When a recoiling S atom in WS2 (2H polytype, bonded to 3 W, 150-atom cell at 0 K, at r2SCAN+rVV10's lattice, kicked about 3° off the line of one of its bonds, towards that neighbour, 3° from pointing at a bonded neighbour, 47° from the c axis, on a line that passes 0.1 Å from the W atom 2.4 Å ahead) is calculated with r2SCAN molecular dynamics, the max. PKA displacement (E_PKA = 6.91 eV) is 1.13 Å, the max. PKA displacement (E_PKA = 9.95 eV) is 1.55 Å, the max. PKA displacement (E_PKA = 14.3 eV) is 2.30 Å, the max. PKA displacement (E_PKA = 15.7 eV) is 2.58 Å and the max. PKA displacement (E_PKA = 17.2 eV) is 6.18 Å.
We ran HSE06 on r2SCAN geometries on an In atom (with a share of the trapped electrons; neighbours O at 2.04, 2.06, 2.08 and 2.13 Å; nearest metal In at 3.02 Å; 2.73 Å from the defect) at an O vacancy (charge 0; the missing O was bonded to 3 In and 1 Zn; nearest metals In at 1.8 Å, Zn at 2.4 Å, In at 2.6 Å, In at 2.7 Å and In at 3.0 Å) in amorphous In-Zn mixed oxide with a molar In-to-Zn ratio of 5:1 (remark: such values missed their lab check, which had only other elements; a learned potential made the glass; it may ionize in a larger cell; the sign means little, as η is near 1) and found that its ¹¹⁵In NMR quadrupolar coupling parameter C_Q is 360 MHz and its asymmetry parameter of the nuclear quadrupole interaction is 0.90.
We ran RPBE//rev-vdW-DF2 on Al(CH3)Cl2 adsorbed on the Al/Ir-terminated IrAl(110) surface (remark: the same calculation in rev-vdW-DF2 missed its lab check on binding energies) and found that its Gibbs free energy change on adsorption (harmonic) at 200 °C and 10 Pa is 0.41 eV, its Gibbs free energy change on adsorption (harmonic) at 300 °C and 10 Pa is 0.67 eV and its Gibbs free energy change on adsorption (harmonic) at 400 °C and 10 Pa is 0.93 eV.
We ran DD-r2SCAN on B on Mg's site next to B on Mg's site in MgO (Fm-3m) (in its lowest form at each charge) (remark: not checked against measurements) and found that its lowest eigenvalue of the elastic dipole tensor in charge state +2, with the Fermi level at the VBM (positive for lattice expansion) is -0.4 eV, its P_2 (principal elastic dipole components ordered P_1 ≤ P_2 ≤ P_3, positive = expansive), q = +2, E_F = E_VBM is 4.7 eV and its maximum eigenvalue of the elastic dipole tensor P_ij for q = +2 and E_F = E_VBM (positive = expansive) is 14.7 eV.
We ran a collision-limit estimate on PBE0-D3(BJ) with Lindemann falloff on the gas-phase reaction Zn(C2H5)Br → ZnBr + C2H5 (remark: not checked against measurements) and found that its common logarithm of an upper bound to k in s⁻¹ at 300 °C, N2 bath gas at 100 Pa is -6.9.
When the gas-phase reaction Cu(iPr-amd)2 → Cu(iPr-amd) + iPr-amd (iPr-amd: N,N'-diisopropylacetamidinato) is calculated with a collision-limit estimate on ωB97M(2)//PBE0-D3(BJ) (remark: not checked against measurements), the upper-bound log10 k(p→∞) at 200 °C, with k in s⁻¹ is -6.6, the upper-bound log10 k(p→∞) at 300 °C, with k in s⁻¹ is -1.7 and the upper-bound log10 k(p→∞) at 400 °C, with k in s⁻¹ is 1.7.
When an O atom (bonded to 1 In, 1 Ga and 1 Zn; 3.80 Å from the defect) at an O vacancy holding two H (charge +2; as one H on metal and a hydroxyl; the missing O was bonded to 2 In and 2 Zn; nearest metals Zn at 1.9 Å, Zn at 2.0 Å, In at 2.3 Å, In at 2.7 Å and Ga at 3.5 Å) in amorphous InGaZnO4 of low density (5.24 g/cm³) is calculated with r²SCAN (remark: such values missed their lab check; a learned potential made the glass), the ¹⁷O quadrupolar coupling constant C_Q is 5.63 MHz and the asymmetry parameter of the nuclear quadrupole interaction is 0.35.
We ran harmonic transition-state theory on RPBE//rev-vdW-DF2 on *CH3CNC + *O → *CH2CNC + *OH on Ru(0001) and found that its log10(k_f/s⁻¹) at 200 °C, per site at unit coverages is -2.0, its log10(k_f/s⁻¹) at 300 °C, per site at unit coverages is 0.5, its log10(k_f/s⁻¹) at 400 °C, per site at unit coverages is 2.3 and its log10 of the reverse reaction rate per site in s⁻¹ at unit coverages and 300 °C is 5.3.
We ran HSE06 ΔSCF on r2SCAN geometries on a random atom in amorphous In-Zn mixed oxide with a molar In-to-Zn ratio of 1:2 (defect-free) (remark: not checked against measurements; a learned potential made the glass) and found that its ΔBE(Zn 2p) relative to the Zn mean in the defect-free film (min of 4 sites) is -0.15 eV, its shift in Zn 2p core-electron binding energy (ΔCEBE) from the Zn average of the film without defects, maximum of 4 sites is 0.69 eV and its Zn 2p binding energy shift scatter (1σ, 4 sites) is 0.36 eV.
When the reaction (Cp)* → CHCHCHCHCH* on N/Ti-terminated TiN(100) is calculated with r2SCAN+rVV10//rev-vdW-DF2 (remark: not checked against measurements), the energy change of the surface reaction, each species adsorbed on its own is 2.11 eV.
We ran PBE0-D3(BJ)/SMD//B3LYP-D4 with no outer waters on the aqueous conversion of [Ge(C3H2O4)(OH)3(H2O)]⁻ (distorted octahedral, singlet, ligand bound by 2 carboxyl O) to [Ge(C3H2O4)(OH)3]⁻ (trigonal bipyramidal, singlet, ligand bound by 2 carboxyl O) (balanced by liquid water; ligand, in any protonation state: malonate) (remark: not checked against measurements) and found that its ΔG⦵ at 25 °C is -19.9 kJ mol⁻¹.
We ran HSE on polar orthorhombic (Pca21) ZrO2 with Te on 6.25% of the cation sites (stress-free, one quasi-random Zr30Te2O64 cell) (remark: not checked against measurements) and found that its direction-averaged optical permittivity is 4.79.
When the reaction OH* + HCOOH → O2CH* + H2O on methylated amorphous SiO2 (a model of SiOCH), with 2.8 Si-CH3 and 1.4 OH per nm² (1.45 nm² cell) is calculated with HSE06-D3(BJ)//r2SCAN+rVV10 (remark: not checked against measurements; one patch of a glass that a learned potential made; the slab may have a lower form), the reaction energy before product desorption, relative to the separated reactants is -0.26 eV, the ΔE_r for non-interacting reactants going to non-interacting products is 0.09 eV and the gaseous product desorption energy is 0.34 eV.
When a carbon–magnesium defect pair (C_O–Mg_Hf) in monoclinic HfO2 (in its lowest form at each charge) is calculated with HSE (remark: its two charges lie on unlike sites or axes; not checked against measurements), the (+/0) defect level above the top of the valence band is 3.54 eV, the shift per unit pressure of the (+1/0) defect level measured from the valence band edge, E_T − E_V is 16 meV/GPa and the d(E_C − E_T)/dp, +1/0 level is -15 meV/GPa.
When a boron interstitial in WO3 (P21/c, No. 14) is calculated with r²SCAN (remark: this charge state isn't settled), the Bader charge on B for defect charge state q = +2 is 2.42 e.
When ZnO (P63mc) with I on 2.78% of the O sites (1.2×10²¹ cm⁻³) (periodic array of neutral dopants, at the undoped r2SCAN lattice, no spin-orbit coupling) is calculated with HSE06 on r2SCAN geometries (remark: not checked against measurements), the band velocity at the Fermi surface normalized to the undoped band's (corrected for the dopant array's band folding) is 1.03, the Bloch spectral weight of the unfolded band at the Fermi level E_F is 93 %, the contribution of iodine orbitals to the band on the Fermi surface (FS) is 1.7 % and the pre-doping band weight on the replaced atom at E_F is 1.5 %.
When the gas-phase dissociative ionization e⁻ + 4-MeOC6H4NH2 → C6H6N⁺ (SMILES Nc1cc[c]cc1) + OCH3 + 2 e⁻ (parent molecule: 4-methoxyaniline) is calculated with r2SCAN-D4//ωB97X-D3(BJ), the E_th (thermochemical, 0 K) is 11.44 eV.
We ran HSE06 (relaxed in HSE06) on H interstitial in amorphous In-Ga-O (In:Ga = 3:1) (180-atom sample no. 1, Fermi level at the conduction band minimum, against ½H2) (remark: a learned potential made the glass; the activation energy is too high, to judge by measurements) and found that its formation plus migration energy for long-range diffusion, from the lowest-energy site, charge state +1 is -0.05 eV.
We ran CCSD(T)//ωB97X-D3(BJ) on the gas-phase dissociative ionization e⁻ + AlCl2(NHMe) → AlCl2⁺ + NHMe + 2 e⁻ (remark: not checked against measurements) and found that its E_th (thermochemical, 0 K) is 12.14 eV.
When the bond scission of adsorbed CH3CH2CH3 that gives CH3CH2CH2* and H* on tungsten (110) is calculated with RPBE//rev-vdW-DF2 (remark: not checked against measurements), the energy change of the surface reaction, each species adsorbed on its own is -0.41 eV.
When gaseous Co(tBu-dad) (name: (1,4-di-tert-butyl-1,4-diazabutadiene)cobalt) is calculated with ωB97M-V without VV10//ωB97X-D3(BJ) (remark: a ground state's spin is unsure), the μ is 0.84 D.
Experiment gives Ni2Si (Pnma) a work function of 4.94 eV. We ran rev-vdW-DF2 on the (101) surface of Ni2Si (Pnma) (outer planes as cut: Ni/Ni/Ni/Si at depths of 0.0/0.1/0.4/0.7 Å, axes: 5.0 × 3.7 × 7.0 Å) (remark: not checked against measurements) and found that its vacuum work function is 4.72 eV.
When the reaction Mo(CH2CHCH2)Cp(CO)2* → Mo(CH2CHCH2)Cp(CO)* + CO* on Mo(321) is calculated with harmonic transition-state theory on rev-vdW-DF2 (remark: this method missed its lab check on barriers; the barrier may be far too high, as the path may not begin at the reactant's lowest pose), the log10 of the forward rate coefficient in s⁻¹ at 200 °C is -4.0, the log10 of the forward rate coefficient in s⁻¹ at 300 °C is -0.8, the log10 of the forward rate coefficient in s⁻¹ at 400 °C is 1.4, the log10 of the reverse reaction rate per site in s⁻¹ at unit coverages and 300 °C is -8.5 and the log10 of the reactive sticking probability at 300 °C is 0.0.
When the (31-40)-plane 180° domain wall of wz-CdS (an IDB* with a kink every 3½ cells, whose step moves those kinks, at -3% biaxial strain across the polar axis) is calculated with r²SCAN (remark: not checked against measurements), the areal energy density of the domain wall is 144.5 mJ/m², the energy barrier for domain-wall motion by one step, per unit area is 61.7 mJ/m² and the change in polarization across the domain wall is 117.2 μC/cm².
We ran B2GP-PLYP-D3(BJ)//ωB97X-D3(BJ) on the reaction NbCl5(OH2)(g) + e⁻ → NbCl5⁺(g) + H2O(g) + 2e⁻ (remark: not checked against measurements) and found that its E_th (thermochemical, 0 K) is 10.78 eV.
We ran CCSD(T)//PBE0-D3(BJ) on the gas-phase reaction ScCp2(SH) → ScCp2 + SH (remark: not checked against measurements) and found that its bond dissociation enthalpy (BDE) at 298 K is 386.5 kJ mol⁻¹.
When polar orthorhombic (Pca21) Hf0.5Zr0.5O2 with Ca on 6.25% of the cation sites and compensating vacancies on 3.12% of the O sites ((111) film at -2% biaxial strain, one quasi-random Hf15Zr15Ca2O62 cell) is calculated with r2SCAN+rVV10 (remark: not checked against measurements), the average low-frequency dielectric constant at constant strain is 22.5, the out-of-plane static relative permittivity of the film, strain-clamped is 24.2, the direction-averaged optical permittivity is 4.77, the ε_a at fixed strain (static, long axis) is 19.2, the static dielectric tensor component ε_22 at constant strain is 21.9 and the ε_cc(0) at fixed strain, c being the polar axis is 26.3.
When interstitial H2 in amorphous In-Ga-O (In:Ga = 2:1) (mean over sites beside voids) is calculated with HSE06 (relaxed in HSE06) + transition-state theory with r2SCAN prefactors (remark: a learned potential made the glass; not checked against measurements), the log10 hop frequency per second over the lowest barrier taking H2 to one H bonded to a metal plus a hydroxyl, charge 0, 100 °C is 3.8, the log10 hop frequency per second over the lowest barrier taking H2 to one H bonded to a metal plus a hydroxyl, charge 0, 250 °C is 6.3 and the log10 hop frequency per second over the lowest barrier taking H2 to one H bonded to a metal plus a hydroxyl, charge 0, 400 °C is 7.6.
We ran HSE06-D3(BJ)//r2SCAN+rVV10 on the etch step (*Si)2(*SiH)Si(NH2) + HF(g) + H2O(g) → (*Si)2SiF(NH2) + *SiH2 + H2O(g) (HF breaking the Si-Si dimer bond, with H2O as the proton's relay) on (100) face of silicon in the 2×1 reconstruction, with each dimer passivated by one NH2 and one H and NH2 confined to one side of the row (1.18 nm² cell) (remark: its k-points omit Γ, so the gap may be too wide) and found that its calculated pre-reaction bandgap of the thin slab with surface states is 1.96 eV, its vacuum-referenced highest occupied eigenvalue of the slab prior to the step is -4.84 eV, its lowest unoccupied level of the slab relative to the vacuum level before reaction is -2.87 eV, its calculated electronic band gap of the thin slab in the transition structure, with surface states included is 2.01 eV, its calculated HOMO–LUMO gap of the thin slab after the step (including surface states, any gaseous product removed) is 2.05 eV and its slab HOMO energy vs. vacuum after reaction, with any gas-phase product removed is -4.84 eV.
We ran PBE0-D3(BJ) on r2SCAN+rVV10 geometries on the reaction Ta-O + NH3 → Ta-NH2 + H-O of one molecule with one Ta-O bond in amorphous Ta2O5 (at one 2.04 Å bond picked for a low transition state, with the attacked Ta bonded to 6 O, and the leaving O to 2 Ta at an angle of 110° to the bond) (remark: a learned potential made the glass; the attacked bond doesn't fully break) and found that its calculated HOMO–LUMO gap of the transition-state cell at Γ is 4.79 eV and its calculated cell bandgap at the Γ point after the reaction is 5.31 eV.
When a single Cu adatom at an A step (with a square microfacet), with Ti in every second site of its edge, of Cu(111) is calculated with transition-state theory on PBEsol (remark: the same calculation in r2SCAN+rVV10 missed its lab check on barriers; the added element's arrangement is assumed), the rate constant k(25 °C) per path for descent of the step by hopping is 7000 s⁻¹, the rate constant k(100 °C) per path for descent of the step by hopping is 380000 s⁻¹, the rate constant k(250 °C) per path for descent of the step by hopping is 3.5e+07 s⁻¹ and the rate constant k(400 °C) per path for descent of the step by hopping is 4.4e+08 s⁻¹.
When B in place of one Ni atom in the top plane of the ferromagnetic Ni(100) surface is calculated with rev-vdW-DF2, the signed vertical distance of B above the clean slab's top atoms is -0.49 Å, the off-center displacement of B is 0.49 Å, the distance from the boron atom to its nearest nickel neighbor is 2.07 Å, the B Bader charge is -0.09 e, the change in the slab's magnetic moment is -2.4 μB and the max. host atom displacement is 0.49 Å.